At the GGA-PBEsol level, a slab model of the (100) surface of In8Se (around 11 Å in thickness) shows a density of electronic states g(E) within roughly 0.2 eV on either side of the Fermi level of 0.444 states/eV per atom.
According to r²SCAN, tin substituting for indium in AuIn2Sc3 (P4/mmm, #123) (sublattice concentration 1/8) has a density of electronic states g(E) within roughly 0.4 eV on either side of the Fermi level of 0.786 states/eV per atom.
According to DD-RSH-CAM, arsenic substituting for sulfur (site 1 of 2) in GaHS (P1, #1) (sublattice concentration 1/8) has a theoretical largest eigenvalue gap in the neighborhood of the Fermi level of 1.669 eV, a theoretical HOMO-LUMO gap of 1.341 eV, a M_tot per cell of 1 Bohr magnetons and a highest spin magnetic moment among all atomic sites of 0.286 Bohr magnetons.
According to GGA-PBEsol, C2N5Ti7 (R-3m, #166) has an E_form of -1.66 eV/atom.
At the HISS level, the (101) face of scheelite CaO4W (9.5 Å thick) shows a theoretical VBM–CBM gap of 6.83 eV.
At the GGA-PBEsol level, the (001) face of PPdS (P213, #198) (14.5 Å thick) shows a surface energy per unit area of 0.53 J/m^2.
According to rev-vdW-DF2, a neutral tin vacancy in 2H-S2Sn (P-3m1, #164) (supercell size: 27 atoms, chemical potential limit: Sn-rich) has a formation energy E_f of 5.85 eV.
At the GGA-PBEsol level, ordered Ta1.5Nb0.5Mn (P4/mmm, #123) shows a bulk modulus K of 231 GPa.
According to PBEsol+U, F6K2Ni (Fm-3m, #225) has a theoretical VBM–CBM gap of 2.31 eV.
At the SevenNet-0 (machine-learned potential) level, Mg3MnO4 (I4/mmm, #139) (remark: not the ground state) shows a cell volume per atom of 10.2 Å³ per atom.
At the GGA-PBEsol level, BaSrPt2Te2 (Imm2) shows a cell volume per atom of 27.0 Å³ per atom.
According to PET-MAD-S 1.6 (machine-learned potential), MgScZr2 (P4mm, #99) has an E_form of 0.01 eV/atom.